DFT results

1. Pt4NiCu11 (space group Fmmm), Mg substituting for Cu (site 5 of 5), 1 in 22: r2SCAN lattice parameter along the a axis 7.389 Å, b lattice parameter 7.364 Å, lattice constant c 14.77 Å, ⟨d$_{NN}$⟩ (dopant site, 12-fold coordination) 2.651 Å, volumetric strain based on volume per atom 1.045 %
2. TeS2 (space group C2), sheet, 2 layers: HSE06+D3 cleavage energy E$_{cl}$ 0.19 J/m²
3. Zr2WMoS8 (space group Pm), Nb substituting for Zr (site 2 of 2), 1 in 8: GFN1-xTB (tight binding) D(E) averaged from about 0.4 eV below to about 0.4 eV above E$_{F}$ 0.550 states/eV per atom
4. Tl$_{2}$Au$_{4}$S$_{3}$ (space group Pmmn), $\mathrm{V_{Tl}}^{0}$, periodic cell with 36 atoms: HSE06 calculated largest energy gap near the Fermi level 1.762 eV, calculated HOMO-LUMO gap 0.000 eV; vs experiment: undoped Tl2Au4S3 (phase not stated): band gap 1.63 eV (direct)
5. Zn$_{2}$SSe (space group Pmc2$_{1}$), $\mathrm{Cu_{Zn}}$ (site 3 of 4), 1/16 substitution: PBEsol ΔE$_{sub}$ 1.48 eV
6. Ga$_{2}$GeSe (space group I-42d): HISS calculated band gap E$_{g}$ 1.44 eV
7. LaIrSiN (space group P4/nmm), $\mathrm{Sb_{Si}}$, 1/8 substitution: HSE06 D(E) averaged from about 0.4 eV below to about 0.4 eV above E$_{F}$ 0.217 states/eV per atom
8. uranium nitride chloride (space group P4/nmm), (100)-oriented surface, 11.4 Å thick film: r2SCAN (remark: doubtful) calculated band gap E$_{g}$ 0.00 eV
9. MgFePO5 (space group P1), neutral H interstitial, 32-atom cell: SCAN (remark: doubtful) total spin moment per cell 0.276 Bohr magnetons, maximum local spin moment 4.009 Bohr magnetons
10. MnSnSb$_{2}$O$_{8}$ (space group Cmmm): PBEsol (remark: not the ground state) magnetic moment per atom 0.39 Bohr magnetons per atom
11. UNi$_{2}$As$_{2}$ (space group P4/nmm): BEEF-vdW calculated band gap E$_{g}$ 0.00 eV
12. KNa$_{2}$YI$_{6}$ (space group R3), $\mathrm{V_{I}}^{0}$ (site 1 of 2), periodic cell with 30 atoms: PBEsol total spin moment per cell 1 Bohr magnetons, maximum local spin moment 0.161 Bohr magnetons
13. In$_{2}$Ga$_{2}$S$_{3}$Se$_{3}$ (space group R3), $\mathrm{V_{S}}^{0}$, 40-site supercell, all Δμ = 0 relative to the elemental phases: PET-OMAD-S (machine-learned potential) E$_{form}$ 1.69 eV
14. Al8C3N4 (space group R-3m): OFR2 D(E) averaged from about 0.4 eV below to about 0.4 eV above E$_{F}$ 0.089 states/eV per atom
15. FrAgSnCl2F4 (space group C2): PBEsol E$_{f}$ -1.91 eV atom⁻¹
16. 2H-tin(IV) sulfide (space group P-3m1), vanadium-on-Sn substitution, 1/9 substitution: r2SCAN+rVV10 (remark: doubtful) total spin moment per cell 1 Bohr magnetons